An unsupported (111) film with a thickness of 1.74 nm, made of cobalt disilicide in Fm-3m (17-layer slab, Si-terminated on both sides, outermost Si–Si interlayer spacing 1.53 Å before relaxation, transport along [1-21] at 300 K) was studied in RPBE on rescaled r2SCAN geometries (remark: not checked against measurements), where its ballistic conductance per width G/W at -0.2 eV relative to the Fermi level equals 17.9 G₀/nm, its ballistic conductance per width G/W at -0.1 eV relative to the Fermi level equals 16.5 G₀/nm, its ballistic conductance per width G/W at +0.1 eV relative to the Fermi level equals 16.0 G₀/nm and its ballistic conductance per width G/W at +0.2 eV relative to the Fermi level equals 15.2 G₀/nm.
cleavage of hydrogen from surface-bound SiHF3, with SiF3 and H both staying adsorbed, on tetragonal MoSi2(112) terminated by silicon was studied in harmonic transition-state theory on r2SCAN+rVV10//rev-vdW-DF2 (remark: the same calculation in rev-vdW-DF2 missed its lab check on barriers), where its log10 of the forward rate constant in s⁻¹ at 200 °C equals 4.6, its log10 of the forward rate constant in s⁻¹ at 300 °C equals 5.8, its log10 of the forward rate constant in s⁻¹ at 400 °C equals 6.6, its common logarithm of the rate constant of the back reaction in s⁻¹ per site, at 300 °C and unit coverages equals -3.4 and its log10 of the fraction of gas-phase collisions with the surface that lead to reaction at 300 °C equals -7.3.
gas-phase fragmentation of the Fe(C4H6)(CO)⁻ anion to Fe(C4H6)⁻ and neutral CO (ligand: butadiene) was studied in ωB97M-V//ωB97X-D3(BJ) (remark: not checked against measurements; the double hybrid and the other functionals disagree; a ground state's spin is unsure; spin-contaminated), where its energy of dissociation at 0 K equals 1.66 eV.
An interstitial Mn atom (Mn_i) in wurtzite aluminium nitride was studied in DFT-HSE06 (remark: a lower state may be missing; this method missed its lab check on levels), where its spectral width of the emission at T = 300 K (h⁺ capture, initial q = -1) equals 0.59 eV.
Within RPBE//r2SCAN+rVV10, the reaction O(surface) + F2(g) → 2 F(surface) + 1/2 O2(g) on rearranged model of F-containing a-Al2O3 with O replaced at an areal density of 1.8 nm⁻² by 2 F per O (surface area of 1.11 nm² per cell) (remark: not checked against measurements; a rebuilt layer, which a real surface needn't reach; one patch of a glass that a learned potential made) is found to have an integral reaction energy at this coverage, averaged from zero coverage of -4.15 eV.
Within r2SCAN+rVV10//rev-vdW-DF2, the reaction C2H5* → C2H4* + H* on Al/Ir-terminated IrAl(110) (remark: the same calculation in rev-vdW-DF2 missed its lab check) is found to have an activation energy (E_a) relative to the adsorbed reactant state of 0.49 eV.
Within rev-vdW-DF2, O2* on Rh(111) at an acac precoverage of 1.3 nm⁻² (1.57 nm² cell, acac: acetylacetonate) (remark: this method missed its lab check on clean surfaces) is found to have an E_ad (negative = bound) of -1.77 eV.
Within PBEsol ΔSCF on r2SCAN+rVV10 geometries, a Cl atom (bonded to Ta; one of 5 alike) of intact adsorbed TaCl5 on OH/H-terminated Si(100)-(2×1) (one of each per dimer, all OH on the same side of the dimer row) (adsorbate coverage of 0.85 per nm²) (remark: not checked against measurements) is found to have a Cl 2p3/2 core-level shift relative to Cl bonded to Ta in gas-phase TaCl5 (heavy-atom neighbor at 2.27 Å) of -2.83 eV.
a wurtzite Al0.67Sc0.33N(0001) film sandwiched between Al-terminated RuAl(001) electrodes under short-circuit conditions (8 cation planes thick, ordered alloy with zigzag chains of the rarer cation, CsCl-type RuAl strained to fit the film, abrupt single-domain model, planes counted from the interface that the polarization points away from) was studied in r2SCAN+rVV10 (remark: not checked against measurements; the electrode is strained by up to 5.5%), where its out-of-plane polar cation–anion displacement δ_z in cation plane 7 equals 0.49 angstrom and its out-of-plane polar cation–anion displacement δ_z in cation plane 8 equals 0.53 angstrom.
Within r2SCAN+rVV10, a 6-atom Pd cluster on a single sheet of h-BN (energetically preferred 3D or upright adsorption geometry) is found to have a shortest intracluster Pd–Pd distance of 2.53 angstrom, a closest contact with a surface N atom of 2.34 angstrom, a total Bader charge of the cluster of 0.09 e, a Σm_Hirshfeld over the cluster atoms (spin only) of 1.9 μ_B and an E_adh (vs. isolated cluster at its as-adsorbed geometry, positive if bound) of 1.98 eV.
Within LDA on r2SCAN+rVV10 geometries, a free-standing HfO2 slab (parent phase: monoclinic P21/c, orientation: (001), cation layers: 6) (-1.5% in-plane biaxial strain, unpassivated) (remark: not checked against measurements) is found to have a surface energy γ (mean of both faces, relative to the equally strained crystal) of 1.9 J/m², an energy difference ΔE relative to the undeformed monoclinic (P21/c) bulk crystal of 519.6 meV per cation, an energy of the equally strained parent crystal relative to the unstrained bulk monoclinic (P21/c) phase of 2.8 meV per cation and an absolute difference in E_vac between the top and bottom surfaces of 0.00 eV.
the gas-phase ion-pair formation e⁻ + SnF4(NMe3) → SnF4⁻ + NMe3⁺ + e⁻ was studied in r2SCAN-D4//ωB97X-D3(BJ) (remark: not checked against measurements), where its thermodynamic energy threshold E_thr at 0 K equals 6.43 eV.
Within B3LYP-D4/C-PCM, the second transition state in the aqueous cleavage of the B-O bond of BF2-OSi(OH)3 (a cluster model of borosilicate glass) by acid hydrolysis with H3O⁺ (3 further explicit waters, etchant at 1 mol/L, associative path; at this point: H transfer) is found to have a B–O(leaving group) distance of 1.491 angstrom and an imaginary-mode frequency ν_i (magnitude) of 437 cm-1.
Within rev-vdW-DF2, the reaction O2* → 2 O* on Ru(0001) precovered with 1.3 dmbd per nm² (1.59 nm² cell, dmbd: 2,3-dimethylbutadiene) is found to have a length of the breaking O-O bond at the TS of 1.56 angstrom, a magnitude of the TS imaginary frequency with the slab atoms held fixed of 434 cm-1, a q_ads(TS), net Bader charge of -0.95 e and a ZPE(TS) − ZPE(reactant state) of -0.03 eV.
Within HSE06 on r2SCAN geometries, substitutional Mn on the Zn site at the (11-20) prismatic stacking fault in zinc monoxide in P6_3mc (displacement vector 1/2[1-101], charge state 0) (remark: not checked against measurements) is found to have a segregation energy at the site closest to the fault plane (negative = bound) of -0.052 eV.
Within HSE06 on r2SCAN geometries, an O atom (bonded to 4 Ga; to 2 Ga without the defect; 3.82 Å from the defect) at an O vacancy holding two H (charge 0; as two H on metals; the missing O was bonded to 3 Ga; nearest metals Ga at 1.6 Å, Ga at 2.2 Å, Ga at 3.1 Å, Zn at 3.2 Å and Ga at 3.3 Å) in a-GaZnO (Ga:Zn = 2:1) (remark: such values missed their lab check; a learned potential made the glass) is found to have a C_Q (e²qQ/h) of ¹⁷O of 3.60 MHz.
Within DFT-r2SCAN, Sn dissolved interstitially in low-k organosilicate glass (SiCOH) with two CH3 groups for every three Si (total charge 0, sample mean over the set of cells) (remark: the glass is a bond-switching model) is found to have a Bader atomic charge of Sn at the migration starting point of 1.07 e, a net magnetic moment (spin) before the hop of 0 μ_B, a closest-atom distance from Sn at the starting site for migration of 1.76 angstrom and a strain energy of the glass in the initial state of migration of 6.08 eV.
Within LAK on r2SCAN geometries, a Zn atom (bonded to 5 O; 3.56 Å from the defect) at an O vacancy (charge 0; the missing O was bonded to 2 In, 1 Ga and 1 Zn; nearest metals Ga at 1.5 Å, In at 1.9 Å, Zn at 2.0 Å, In at 2.6 Å and Ga at 3.0 Å) in amorphous In-Ga-Zn-O (In:Ga:Zn = 3:1:2) (remark: such values missed their lab check; a learned potential made the glass; the sign means little, as η is near 1) is found to have a ⁶⁷Zn quadrupole coupling constant (C_Q) of 13.2 MHz.
The band of the Hf-O stretch of OH bonded to Hf (the lower in wavenumber of 2 such; one mode per cell) at the reacting site after the step Hf-O-H* + SiCl4 → Hf-O-SiCl3* + HCl (earlier: HfCl4 binds at O-H and loses Cl as HCl, then H2O replaces the grafted group's Cl with OH, releasing HCl (three times)) on OH-terminated α-cristobalite SiO2(101) with 4.9 single Si-OH groups per nm² (in-plane cell area of 1.6 nm²) was studied in rev-vdW-DF2 (remark: not checked against measurements; the product may have lower forms), where its per-cell infrared absorption intensity for light polarized normal to the surface equals 0.5 km/mol.
Within HSE06 on r2SCAN+rVV10 geometries, Sn-doped t-ZrO2 (P42/nmc) with 3.12% cation substitution and 1.56% of O sites vacant, the vacancies left uncompensated (zero pressure, one Zr31SnO63 SQS) (remark: not checked against measurements) is found to have a theoretical band gap (counting any defect levels) of 4.0 eV.
Within LAK ΔSCF on r2SCAN geometries, an In atom (with a share of the trapped electrons; neighbours O at 2.11, 2.21, 2.27 and 2.27 Å; nearest metal Ga at 2.58 Å; 4.55 Å from the defect) at interstitial H (charge -1; as a hydroxyl; nearest metals Zn at 2.4 Å, Ga at 2.5 Å, In at 2.5 Å, In at 3.0 Å and Ga at 3.2 Å) in amorphous In-Ga-Zn-O (In:Ga:Zn = 2:2:1) (remark: not checked against measurements; a learned potential made the glass; it may ionize in a larger cell; metals trap two of the electrons, and in HSE06 such forms are almost never as stable as charge +1; without the cell's charged background, about 0.2 eV higher per unit of positive charge) is found to have a ΔE_B(In 3d) with respect to the pristine-film In average of -0.61 eV.
The growth-type intrinsic stacking fault (I1) on (0001) in zirconium in P6_3/mmc was studied in PBEsol on r2SCAN geometries (remark: not checked against measurements), where its fault energy per unit area equals 157 mJ/m².
Within r2SCAN+rVV10 with HSE06 band edges, interstitial Ru in 3R-MoS2 in R3m (with the pure elements as reservoirs) (remark: a lower state may be missing; not checked against measurements) is found to have a formation energy ΔE_f with the Fermi level at the center of the bandgap of 2.40 eV and a preferred defect charge q with the electron chemical potential at mid-gap of 0.00 e.
H3O⁺-mediated Si–N hydrolysis in the SiN_x cluster model Si(NH2)F2-N(SiH3)2 in aqueous acid (with 3 extra explicit water molecules and 1 M etchant, via an associative route) was studied in ωB97M-V/C-PCM//B3LYP-D4 (remark: this method missed its lab check), where its ΔG_TS4 relative to the sum of the isolated reactants (Si-N scission, T = 25 °C) equals 7.2 kJ mol⁻¹ and its Gibbs free energy of the product complex relative to the separated reactants at 25 °C equals -53.9 kJ mol⁻¹.